We ran DFT-PBEsol on Ga<sub>6</sub>AlPSb<sub>6</sub> [Imm2] (under biaxial strain of -2% in the (001) plane) (remark: doubtful: the gap is so narrow that the bands may be inverted) and found that its hole effective mass m<sub>h</sub>* harmonically averaged over directions is 0.172 mₑ.